Calculated properties

[r2SCAN+rVV10] Ge(OMe)4 adsorbed on α-cristobalite SiO2(101) with 4.9 single silanols per nm², coverage 0.61 per nm², intact (remark: this method missed its lab check): adsorption energy, negative when adsorption is favourable = -1.13 eV